DFT results

We ran PBEsol ΔSCF on r2SCAN+rVV10 geometries on a Ta atom (bonded to 5 Cl, and to F of the surface) of intact adsorbed TaCl5 on F/Si(100)-(2×1) (1 ML, one F per dimer atom) (0.85 nm⁻² coverage) (remark: its lab check passed, but had no case like this; its calibration, in a metal, may not carry over; less sure, as electrons probably drifted into a level that the hole pulls down; less sure for a transition metal in a compound) and found that its E_B(Ta 4f7/2) (adsorbate-free surface E_vac = 0, calibrated to one experimental line) is 32.12 eV.

When a surface Ta atom (bonded to 10 Ta, and to W and 2 Cl of the adsorbate; level with the adsorbate-free surface's top heavy atom) beside the adsorbed product of the step WCl4* → WCl3* + Cl* (earlier: WCl5 dissociates at its bond to Cl) on pristine tantalum (110) substrate (0.81 nm⁻² coverage) is calculated with RPBE ΔSCF on r2SCAN+rVV10 geometries (remark: its lab check passed, but had no case like this; the product may have lower forms), the Ta 4f7/2 BE (vs. E_F, one-point calibration to experiment) is 22.08 eV and the E_B(Ta 4f7/2) − E_B(substrate Ta 4f7/2) is 0.52 eV.

We ran HSE06 ΔSCF on r2SCAN+rVV10 geometries on a Ta atom (bonded to 5 Cl, and to O of the surface) of intact adsorbed TaCl5 on bare monoclinic HfO2(-111) (coverage 0.76 per nm²) (remark: its lab check passed, but had no case like this; its calibration, in a metal, may not carry over; less sure for a transition metal in a compound) and found that its E_B(Ta 4f7/2) (adsorbate-free surface E_vac = 0, calibrated to one experimental line) is 32.16 eV.

We ran PBEsol ΔSCF on r2SCAN+rVV10 geometries on a Ta atom (in C6H19N3OTa; bonded to 3 N and O, and to 2 O of the surface) of the adsorbed product of the step O-Ta(NMe2)4* + H2O → O-Ta(NMe2)3(OH)* + HNMe2 (earlier: Ta(NMe2)5 binds at O-H and loses NMe2 as HNMe2) on hydroxylated hexagonal La2O3(0001), with 10.0 OH per nm² (coverage 0.83 per nm²) (remark: its lab check passed, but had no case like this; one of several forms of this termination; the surface is metastable, as it has a lower form; its calibration, in a metal, may not carry over; the product may have lower forms; a little less sure, as it converged slowly; less sure for a transition metal in a compound) and found that its E_B(Ta 4f7/2) (adsorbate-free surface E_vac = 0, calibrated to one experimental line) is 27.96 eV.

We ran r2SCAN ΔSCF on r2SCAN+rVV10 geometries on a Ta atom (in Cl3H2NTa; bonded to N and 3 Cl, and to 2 O of the surface) of the adsorbed product of the step O-TaCl4* + NH3 → O-TaCl3(NH2)* + HCl (earlier: TaCl5 binds at O-H and loses Cl as HCl) on α-cristobalite SiO2(101) with 4.9 single silanols per nm² (coverage 0.61 per nm²) (remark: its lab check passed, but had no case like this; its calibration, in a metal, may not carry over; the product may have lower forms; less sure for a transition metal in a compound) and found that its E_B(Ta 4f7/2) (adsorbate-free surface E_vac = 0, calibrated to one experimental line) is 32.72 eV.

When a Ta atom (in Cl4Ta; bonded to 4 Cl, and to 2 O of the surface) of reacted TaCl5 (split into Cl4Ta (on In and O) and Cl (on In)) on clean (111) facet of bixbyite-structured In2O3 (0.56 nm⁻² coverage) is calculated with PBEsol ΔSCF on r2SCAN+rVV10 geometries (remark: its lab check passed, but had no case like this; its calibration, in a metal, may not carry over; other products may be lower; less sure for a transition metal in a compound), the E_B(Ta 4f7/2) (adsorbate-free surface E_vac = 0, calibrated to one experimental line) is 30.88 eV.

When a Ta atom (in C8H24N4Ta; bonded to 4 N, and to O of the surface) of the adsorbed product of the step O-H* + Ta(NMe2)5 → O-Ta(NMe2)4* + HNMe2 on hydroxylated wurtzite ZnO(10-10), with 3.0 terminal OH, 3.0 bridging OH and 3.0 H2O per nm² of surface (0.75 nm⁻² coverage) is calculated with PBEsol ΔSCF on r2SCAN+rVV10 geometries (remark: its lab check passed, but had no case like this; its calibration, in a metal, may not carry over; the product may have lower forms; less sure for a transition metal in a compound), the E_B(Ta 4f7/2) (adsorbate-free surface E_vac = 0, calibrated to one experimental line) is 28.48 eV.